First-principles data

[DFT-LDA] ordered ZnSe0.4S0.4Te0.2 in Imm2 (remark: doubtful: it includes the strain energy of another functional's geometry): alloy formation enthalpy from the Imm2 parent compounds Zn5Se4Te and Zn5S4Te = 4.098 meV per atom